the gas-phase dissociative electron attachment e⁻ + MeNHNH2 → CH3NHNH + H⁻ (parent molecule: methylhydrazine) was studied in ωB97M-V//ωB97X-D3(BJ) (remark: not checked against measurements), where its reaction threshold energy from thermochemistry at 0 K equals 2.62 eV. Within r²SCAN-D4//ωB97X-D3(BJ), the gas-phase ion-pair formation e⁻ + GaHEt2 → GaEt2⁺ + H⁻ + e⁻ (remark: not checked against measurements) is found to have a reaction threshold energy from thermochemistry at 0 K of 8.46 eV. Within PBE0-D3(BJ)//ωB97X-D3(BJ), the gas-phase DEA channel TaCl4(OSiH3) + e⁻ → TaCl4⁻ + SiH3O (remark: not checked against measurements; a ground state's spin is unsure) is found to have a reaction threshold energy from thermochemistry at 0 K of 2.81 eV. Within PBE0-D3(BJ)//ωB97X-D3(BJ), the gas-phase DEA reaction PtOBr + e⁻ → PtO⁻ + Br (remark: not checked against measurements; a ground state's spin is unsure) is found to have a reaction threshold energy from thermochemistry at 0 K of 0.82 eV. Within CCSD(T)//ωB97X-D3(BJ), the gas-phase dissociative ionization e⁻ + ZrCl3(OSiH3) → ZrCl3⁺ + SiH3O + 2 e⁻ (remark: not checked against measurements) is found to have a reaction threshold energy from thermochemistry at 0 K of 13.71 eV. Within r²SCAN-D4//ωB97X-D3(BJ), the electron-impact fragmentation of Si(NH2)4 gas into the positive ion Si(NH2)3⁺ and the negative ion NH2⁻ (remark: not checked against measurements) is found to have a reaction threshold energy from thermochemistry at 0 K of 9.47 eV. Within PBE0-D3(BJ)//ωB97X-D3(BJ), the gas-phase dissociative electron attachment e⁻ + Si(CH2SiMe3)(OMe)3 → Si(OMe)3 + CH2SiMe3⁻ (remark: not checked against measurements) is found to have a reaction threshold energy from thermochemistry at 0 K of 3.34 eV. the gas-phase dissociative ionization e⁻ + PhSH → Ph + SH⁺ + 2 e⁻ (parent molecule: benzenethiol) was studied in CCSD(T)//ωB97X-D3(BJ) (remark: not checked against measurements), where its reaction threshold energy from thermochemistry at 0 K equals 14.05 eV.